First-principles data

Task: estimate the binary-encounter-Bethe (BEB) theory on G0W0 levels//ωB97X-D3(BJ) result for gaseous Cu(CNMe) (name: (methyl isocyanide)copper) (remark: not checked against measurements).
Answer: total electron impact ionisation cross-section at 50 eV 11.0 Å², total electron impact ionisation cross-section at 70 eV 11.6 Å², total electron impact ionisation cross-section at 100 eV 11.5 Å², total electron impact ionisation cross-section at 200 eV 9.84 Å², total electron impact ionisation cross-section at 500 eV 6.42 Å² and total electron impact ionisation cross-section at 1000 eV 4.12 Å²

Q: What does r2SCAN+rVV10 give for perovskite SrHfO3 with 2 In for Hf and 1 O vacancy in 8 formula units (lowest arrangement found, stress-free, space group Pm) (remark: not checked against measurements)?
A: The maximum O displacement from the ideal position is 0.59 Å.